Task: estimate the r²SCAN on HSE06 geometries result for the Vac_C–Ge_Si pair in 4H-SiC (4H polytype, charge +1, spin 1/2, on the hexagonal site of Si and the quasi-cubic site of C, about Cs symmetry, nucleus: C with 3 Si at 1.87 to 1.88 Å and 1 Ge at 1.95 Å, 3.75 Å from the atom with the most spin, mean of 2 alike) (remark: in a test radical the isotropic part was over 25% off the all-electron value).
Answer: isotropic ¹³C hyperfine coupling constant 26.9 MHz and dipolar part of the ¹³C hyperfine interaction, (A∥ − A_iso)/2 4.24 MHz

Task: estimate the DD-PBE0 on HSE06 geometries result for the point defect Cl_C in cubic C [Fd-3m, no. 227] (charge 0, spin 3/2, about C2v symmetry, nucleus: C with 4 C at 1.54 to 1.56 Å, 2.55 Å from the atom with the most spin, mean of 4 alike) (remark: the ground state is unsure).
Answer: isotropic ¹³C hyperfine coupling constant 9.00 MHz, dipolar part of the ¹³C hyperfine interaction, (A∥ − A_iso)/2 0.47 MHz and spin-up minus spin-down electron count in the atom's Voronoi cell 0.015 electrons